Computed values

ordered Mg0.5Cd0.5S0.5Se0.5 (Pmn2_1), (100) face, t_film = 10.4 Å
functional: PBEsol
electron affinity: 3.93 eV

Ti6CoGa2 (P-62m), neutral missing Ti atom (VTi) (14-fold site), 27-atom simulation cell, with respect to the elemental phases
functional: PBEsol
defect formation energy: 2.89 eV

PtAgF4 (Fmmm), Co substituting for Pt, 1 in 4
functional: PBEsol
lattice constant a: 8.009 Å
lattice constant b: 7.950 Å
lattice constant c: 10.44 Å
mean distance from the doped site to its 4 nearest neighbours: 1.769 Å
change in volume per atom: -1.481 %

FeIr3 (Pm-3m), Mg-on-Fe substitution (MgFe), on 1 of 8 sublattice sites
functional: r²SCAN
remark: doubtful
net spin moment of the cell: 25.08 μB

BaInAs (Pnma)
functional: PBEsol
density of states within about 0.4 eV of the Fermi level: 0.222 states/eV per atom

SrCaAuSi3 (Fmmm), As substituting for Si (site 1 of 2), 1 in 12
functional: PBEsol
density of states within about 0.4 eV of the Fermi level: 0.258 states/eV per atom

Mn2FeGaC (P2/m), B substituting for C, 1 in 6
functional: r²SCAN
density of states within about 0.4 eV of the Fermi level: 0.440 states/eV per atom
spin polarisation near the Fermi level: -23.13 %
net spin moment of the cell: 50.85 μB
largest spin moment on one atom: 3.157 μB

NaO (disodium peroxide) (Immm), (010) face, t_film = 19.4 Å
functional: r2SCAN+rVV10
ionization energy: 4.05 eV

HfIr2Zn (Fm-3m), Li substituting for Zn, 1 in 8
functional: r²SCAN
remark: doubtful
density of states within about 0.4 eV of the Fermi level: 0.171 states/eV per atom

Hf5RhSb2 (I4/mcm), (101) surface, 7.3 Å film
functional: HSE06
density of states within about 0.2 eV of the Fermi level: 0.585 states/eV per atom

ordered Hf0.5Ti0.5N (P6_3/mmc)
functional: r²SCAN
density of states within about 0.2 eV of the Fermi level: 0.057 states/eV per atom

Hf3Ir3Co3Al2In (Imm2)
functional: r²SCAN
density of states within about 0.4 eV of the Fermi level: 0.269 states/eV per atom
spin polarisation near the Fermi level: 83.62 %
shear modulus (Hill average): 87.45 GPa
Young's modulus (Hill average): 227.6 GPa
largest spin moment on one atom: 1.319 μB
energy of mixing from HfIrCoAl and HfIrCoIn in the F-43m structure: 3.309 meV/atom

ordered RbCl0.8I0.2 (C2/m), (110) face, t_film = 13.4 Å
functional: HSE06
ionization energy: 6.12 eV

Rb2K2OBr2 (I4/mmm), (001) face, t_film = 8.6 Å
functional: HISS
calculated band gap: 2.85 eV

ordered Ti2Ta0.5Nb0.5P (Amm2)
functional: rev-vdW-DF2
remark: doubtful: it includes the strain energy of another functional's geometry
energy of formation: -0.82 eV/atom

Sc6O3N2 (C2/m)
functional: r²SCAN
density: 4.253 g/cm³
mean distance to the nearest neighbour: 2.184 Å
lattice constant a: 5.493 Å
lattice constant b: 9.506 Å
lattice constant c: 5.480 Å
β of the conventional cell: 109.4 °